Computed values

## Mn2 O1 S1 [R-3m, rhombohedral]
SCAN results
largest single-site spin moment (m_max): 4.340 μ_B